Computed values

| Crystal | Symmetry | Theory | E_form [eV per atom] |
|---|---|---|---|
| monoclinic Ba2SrCaS4 | P2/m | GGA-PBEsol | -2.14 |